Computed values

Calculations on an O atom (bonded to 2 In and 2 Zn at 1.94 to 2.63 Å) in amorphous In-Ga-Zn-O (In:Ga:Zn = 1:1:4) (quenched structure 2, no defects) with r²SCAN (remark: such values missed their lab check; a learned potential made the glass) yield a quadrupole coupling C_Q of ¹⁷O of 3.76 MHz and a field-gradient asymmetry η of 0.28.
Calculations on an O atom (bonded to 2 In and 1 Zn; to 3 In without the defect; 2.48 Å from the defect) at interstitial H (charge -1; as a hydroxyl; nearest metals Ga at 2.4 Å, In at 2.5 Å, Zn at 2.7 Å, In at 2.9 Å and In at 3.0 Å) in low-density a-InGaZnO$_{4}$ (ρ = 4.75 g/cm³) with LAK on r2SCAN geometries (remark: such values missed their lab check; a learned potential made the glass; metals trap two of the electrons, and in HSE06 such forms are almost never as stable as charge +1) yield a quadrupole coupling C_Q of ¹⁷O of 4.59 MHz.
Calculations on an O atom (bonded to 1 In and 2 Zn; 2.93 Å from the defect) at interstitial H (charge -1; as H on metal; nearest metals Zn at 1.7 Å, Zn at 1.7 Å, Zn at 2.7 Å, In at 2.9 Å and Zn at 3.0 Å) in amorphous In-Ga-Zn-O (In:Ga:Zn = 1:1:2) with LAK on r2SCAN geometries (remark: such values missed their lab check; a learned potential made the glass; usually not the lowest form at this charge) yield a quadrupole coupling C_Q of ¹⁷O of 5.36 MHz.
Calculations on an O atom (bonded to 3 In and 1 Ga; 3.25 Å from the defect) at an O vacancy holding two H (charge +2; as one H on metal and a hydroxyl; the missing O was bonded to 1 In, 1 Ga and 2 Zn; nearest metals Zn at 1.8 Å, Zn at 2.0 Å, Ga at 2.2 Å, In at 2.9 Å and Zn at 3.3 Å) in amorphous In-Ga-Zn-O (In:Ga:Zn = 2:1:2) with HSE06 on r2SCAN geometries (remark: such values missed their lab check; a learned potential made the glass) yield a quadrupole coupling C_Q of ¹⁷O of 2.95 MHz.
Calculations on an O atom (bonded to 1 In, 1 Ga and 1 Zn; 3.20 Å from the defect) at interstitial H (charge -1; as H on metal; nearest metals Ga at 1.6 Å, In at 2.1 Å, Ga at 2.9 Å, Ga at 3.3 Å and Ga at 3.7 Å) in amorphous In-Ga-Zn-O (In:Ga:Zn = 2:1:1) with HSE06 on r2SCAN geometries (remark: such values missed their lab check; a learned potential made the glass; usually not the lowest form at this charge; includes a lasting rearrangement of the glass) yield a quadrupole coupling C_Q of ¹⁷O of 4.98 MHz.
With r²SCAN, we obtain for an O atom (bonded to 2 In and 1 Ga at 1.82 to 2.18 Å) in amorphous In-Ga-Zn-O (In:Ga:Zn = 3:1:1) (quenched structure 3, no defects) (remark: such values missed their lab check; a learned potential made the glass) a quadrupole coupling C_Q of ¹⁷O of 3.62 MHz and a field-gradient asymmetry η of 0.23.
Calculations on an O atom (bonded to 1 In, 1 Ga and 2 Zn; 2.61 Å from the defect) at an O vacancy holding one H (charge +1; as H on metal; the missing O was bonded to 2 In and 2 Ga; nearest metals Ga at 1.8 Å, Ga at 2.1 Å, In at 2.5 Å, In at 2.5 Å and Zn at 3.2 Å) in amorphous In-Ga-Zn-O (In:Ga:Zn = 4:2:3) with HSE06 on r2SCAN geometries (remark: such values missed their lab check; a learned potential made the glass) yield a quadrupole coupling C_Q of ¹⁷O of 4.19 MHz.
With HSE06 on r2SCAN geometries, we obtain for an O atom (bonded to 2 In and 1 Zn; 3.10 Å from the defect) at an O vacancy (charge 0; the missing O was bonded to 1 In, 1 Ga and 2 Zn; nearest metals Ga at 1.7 Å, In at 1.8 Å, Zn at 1.9 Å, Zn at 2.8 Å and Zn at 2.9 Å) in amorphous In-Ga-Zn-O (In:Ga:Zn = 5:1:6) (remark: such values missed their lab check; a learned potential made the glass) a quadrupole coupling C_Q of ¹⁷O of 5.02 MHz.
Calculations on an O atom (bonded to 2 In and 1 Ga at 1.83 to 2.12 Å) (the higher in coupling of 2 such) in non-crystalline In-Ga oxide of metal composition In:Ga = 1:1 (quenched structure 4, no defects) with r2SCAN with semicore states (remark: such values missed their lab check; a learned potential made the glass) yield a quadrupole coupling C_Q of ¹⁷O of 4.91 MHz.
With HSE06 on r2SCAN geometries, we obtain for an O atom (bonded to 3 In and 1 Zn; 3.59 Å from the defect) at an O vacancy holding one H (charge -1; as H on metal; the missing O was bonded to 1 In and 3 Zn; nearest metals Zn at 2.0 Å, Zn at 2.1 Å, Zn at 2.4 Å, In at 2.5 Å and Zn at 3.1 Å) in non-crystalline In-Zn oxide of metal composition In:Zn = 1:3 (remark: such values missed their lab check; a learned potential made the glass; it may ionize in a larger cell; metals trap two of the electrons, and in HSE06 such forms are almost never as stable as charge +1; includes a lasting rearrangement of the glass) a quadrupole coupling C_Q of ¹⁷O of 3.05 MHz.
Calculations on an O atom (bonded to 1 Ga and 2 Zn; 3.21 Å from the defect) at interstitial H (charge -1; as H on metal; nearest metals Zn at 1.7 Å, Zn at 1.8 Å, Zn at 2.6 Å, Zn at 3.3 Å and Zn at 3.3 Å) in non-crystalline Ga-Zn oxide of metal composition Ga:Zn = 1:5 with HSE06 on r2SCAN geometries (remark: such values missed their lab check; a learned potential made the glass; usually not the lowest form at this charge) yield a quadrupole coupling C_Q of ¹⁷O of 4.77 MHz.
Calculations on an O atom (bonded to 4 In; 3.17 Å from the defect) at interstitial H (charge -1; as a hydroxyl; nearest metals In at 2.3 Å, Zn at 2.4 Å, In at 2.6 Å, In at 2.7 Å and In at 3.4 Å) in amorphous In-Ga-Zn-O (In:Ga:Zn = 4:1:1) with HSE06 on r2SCAN geometries (remark: such values missed their lab check; a learned potential made the glass; it may ionize in a larger cell; metals trap two of the electrons, and in HSE06 such forms are almost never as stable as charge +1; includes a lasting rearrangement of the glass) yield a quadrupole coupling C_Q of ¹⁷O of 2.19 MHz.
With LAK on r2SCAN geometries, we obtain for an O atom (bonded to 2 In and 1 Ga; 3.76 Å from the defect) at interstitial H (charge -1; as a hydroxyl; nearest metals In at 2.6 Å, In at 2.7 Å, In at 3.0 Å, In at 3.0 Å and In at 3.1 Å) in amorphous In-Ga-Zn-O (In:Ga:Zn = 3:1:2) (remark: such values missed their lab check; a learned potential made the glass; the structure isn't a minimum in HSE06; it may ionize in a larger cell; metals trap two of the electrons, and in HSE06 such forms are almost never as stable as charge +1; includes a lasting rearrangement of the glass) a quadrupole coupling C_Q of ¹⁷O of 3.05 MHz.
With HSE06 on r2SCAN geometries, we obtain for an O atom (bonded to 3 In and 1 Ga; 3.89 Å from the defect) at an O vacancy holding one H (charge -1; as H on metal; the missing O was bonded to 3 In and 1 Ga; nearest metals Ga at 2.3 Å, In at 2.3 Å, In at 2.4 Å, In at 2.5 Å and Zn at 3.1 Å) in amorphous In-Ga-Zn-O (In:Ga:Zn = 1:2:1) (remark: such values missed their lab check; a learned potential made the glass; it may ionize in a larger cell; metals trap two of the electrons, and in HSE06 such forms are almost never as stable as charge +1; includes a lasting rearrangement of the glass) a quadrupole coupling C_Q of ¹⁷O of 3.18 MHz.
With LAK on r2SCAN geometries, we obtain for an O atom (bonded to 4 In at 2.10 to 2.45 Å) in non-crystalline In-Ga oxide of metal composition In:Ga = 3:1 (quenched structure 4, no defects) (remark: such values missed their lab check; a learned potential made the glass) a quadrupole coupling C_Q of ¹⁷O of 4.25 MHz.
Calculations on an O atom (bonded to 3 In and 1 Ga; 2.78 Å from the defect) at interstitial H (charge -1; as H on metal; nearest metals In at 1.8 Å, In at 1.9 Å, Ga at 2.7 Å, Ga at 3.2 Å and In at 3.4 Å) in amorphous In-Ga-Zn-O (In:Ga:Zn = 2:2:1) with r²SCAN (remark: such values missed their lab check; a learned potential made the glass; usually not the lowest form at this charge) yield a quadrupole coupling C_Q of ¹⁷O of 3.13 MHz and a field-gradient asymmetry η of 0.17.
With LAK on r2SCAN geometries, we obtain for an O atom (neighbours Ga at 1.85 Å (which has 5 O), Ga at 1.89 Å (5 O), Ga at 1.89 Å (5 O); 3.82 Å from the defect) at an O vacancy holding one H (charge -1; as H on metal; the missing O was bonded to 2 Ga and 1 Zn; nearest metals Ga at 1.2 Å, Ga at 1.8 Å, Zn at 2.5 Å, Ga at 3.3 Å and Ga at 3.3 Å) in amorphous Ga-Zn oxide (Ga:Zn = 5:1) (remark: such values missed their lab check; a learned potential made the glass; metals trap two of the electrons, and in HSE06 such forms are almost never as stable as charge +1; the sign means little, as η is near 1) a quadrupole coupling C_Q of ¹⁷O of 3.70 MHz and a field-gradient asymmetry η of 0.97.
Calculations on an O atom (bonded to 4 In at 2.11 to 2.26 Å) in amorphous In$_{2}$O$_{3}$ (a-In$_{2}$O$_{3}$) (quenched structure 1, no defects) with r²SCAN (remark: such values missed their lab check; a learned potential made the glass) yield a quadrupole coupling C_Q of ¹⁷O of 1.70 MHz and a field-gradient asymmetry η of 0.64.
Calculations on an O atom (bonded to 1 In and 3 Zn; 2.61 Å from the defect) at an O vacancy holding one H (charge -1; as H on metal; the missing O was bonded to 4 In; nearest metals In at 1.9 Å, In at 2.1 Å, In at 2.3 Å, In at 2.6 Å and Zn at 3.1 Å) in non-crystalline In-Zn oxide of metal composition In:Zn = 1:1 with LAK on r2SCAN geometries (remark: such values missed their lab check; a learned potential made the glass; it may ionize in a larger cell; metals trap two of the electrons, and in HSE06 such forms are almost never as stable as charge +1; the sign means little, as η is near 1) yield a quadrupole coupling C_Q of ¹⁷O of -1.95 MHz.
Calculations on an O atom (bonded to 3 In and 1 Ga; 3.94 Å from the defect) at an O vacancy holding one H (charge -1; as H on metal; the missing O was bonded to 2 In and 1 Zn; nearest metals Zn at 1.8 Å, In at 2.1 Å, In at 2.3 Å, In at 3.3 Å and In at 3.4 Å) in amorphous In-Ga-Zn-O (In:Ga:Zn = 2:1:3) with HSE06 on r2SCAN geometries (remark: such values missed their lab check; a learned potential made the glass; metals trap two of the electrons, and in HSE06 such forms are almost never as stable as charge +1; includes a lasting rearrangement of the glass) yield a quadrupole coupling C_Q of ¹⁷O of 2.91 MHz.
Calculations on an O atom (bonded to 1 In and 3 Ga; 2.30 Å from the defect) at interstitial H (charge -1; as H on metal; nearest metals Ga at 1.6 Å, Ga at 1.7 Å, Ga at 2.9 Å, Ga at 3.1 Å and Ga at 3.2 Å) in amorphous In-Ga-Zn-O (In:Ga:Zn = 1:4:1) with HSE06 on r2SCAN geometries (remark: such values missed their lab check; a learned potential made the glass; usually not the lowest form at this charge) yield a quadrupole coupling C_Q of ¹⁷O of 1.68 MHz.
Calculations on an O atom (bonded to 3 Ga and 1 Zn at 1.88 to 2.10 Å) in non-crystalline Ga-Zn oxide of metal composition Ga:Zn = 1:2 (quenched structure 2, no defects) with LAK on r2SCAN geometries (remark: such values missed their lab check; a learned potential made the glass) yield a quadrupole coupling C_Q of ¹⁷O of 2.07 MHz.
Calculations on an O atom (bonded to 4 In at 2.11 to 2.32 Å) in non-crystalline In-Zn oxide of metal composition In:Zn = 1:2 (quenched structure 1, no defects) with LAK on r2SCAN geometries (remark: such values missed their lab check; a learned potential made the glass) yield a quadrupole coupling C_Q of ¹⁷O of -1.91 MHz.
Calculations on an O atom (bonded to 2 In and 2 Ga at 1.87 to 2.57 Å) in non-crystalline In-Ga oxide of metal composition In:Ga = 1:5 (quenched structure 2, no defects) with r²SCAN (remark: such values missed their lab check; a learned potential made the glass) yield a quadrupole coupling C_Q of ¹⁷O of 3.39 MHz and a field-gradient asymmetry η of 0.86.
With LAK on r2SCAN geometries, we obtain for an O atom (bonded to 3 In and 1 Zn; 3.01 Å from the defect) at interstitial H (charge +1; as a hydroxyl; nearest metals Zn at 2.6 Å, In at 2.8 Å, Zn at 2.8 Å, In at 2.9 Å and Ga at 3.0 Å) in amorphous In-Ga-Zn-O (In:Ga:Zn = 5:1:3) (remark: such values missed their lab check; a learned potential made the glass; includes a lasting rearrangement of the glass) a quadrupole coupling C_Q of ¹⁷O of 2.85 MHz.
Calculations on an O atom (neighbours In at 2.17 Å (which has 6 O), In at 2.19 Å (5 O), In at 2.25 Å (5 O), In at 2.41 Å (6 O); 1.79 Å from the defect) at an O vacancy (charge +2; the missing O was bonded to 4 In; nearest metals In at 2.1 Å, In at 2.2 Å, In at 2.3 Å, In at 2.3 Å and In at 3.4 Å) in non-crystalline In-Zn oxide of metal composition In:Zn = 5:1 with HSE06 on r2SCAN geometries (remark: such values missed their lab check; a learned potential made the glass; includes a lasting rearrangement of the glass) yield a quadrupole coupling C_Q of ¹⁷O of -3.50 MHz and a field-gradient asymmetry η of 0.69.
With LAK on r2SCAN geometries, we obtain for an O atom (bonded to 3 Ga at 1.84 to 2.01 Å) (the lower in coupling of 2 such) in amorphous Ga$_{2}$O$_{3}$ (a-Ga$_{2}$O$_{3}$) (quenched structure 3, no defects) (remark: such values missed their lab check; a learned potential made the glass) a quadrupole coupling C_Q of ¹⁷O of 4.75 MHz.
Calculations on an O atom (bonded to 1 Ga and 3 Zn at 1.86 to 2.46 Å) in amorphous In-Ga-Zn-O (In:Ga:Zn = 1:3:6) (quenched structure 4, no defects) with r²SCAN (remark: such values missed their lab check; a learned potential made the glass) yield a quadrupole coupling C_Q of ¹⁷O of -3.02 MHz and a field-gradient asymmetry η of 0.75.